{"formula": "aqueous equilibrium [Bi(C3H4N2)(H2O)7]³⁺ ⇌ [Bi(C3H4N2)(OH)(H2O)4]²⁺ + 2 H2O + H⁺", "case": "ligand, in any protonation state: pyrazole", "xc": "PBE0-D3(BJ)/SMD//B3LYP-D4 with no outer waters and a literature proton hydration energy", "remark": "the same calculation in ωB97M-V/SMD missed its lab check; the method's mean absolute error on like measurements is 4.1 log units", "negative base-10 logarithm of the acid dissociation constant at 25 °C": -1.4}
{"formula": "H⁺ release from aqueous [Ni(H₂PO₄)(H₂O)₅]⁺ to form dissolved [Ni(HPO₄)(H₂O)₅]", "case": "ligand, in any protonation state: phosphate", "xc": "PBE0-D3(BJ)/SMD//B3LYP-D4 with no outer waters and a literature proton hydration energy", "remark": "the same calculation in ωB97M-V/SMD missed its lab check; the method's mean absolute error on like measurements is 4.1 log units", "negative base-10 logarithm of the acid dissociation constant at 25 °C": 5.2}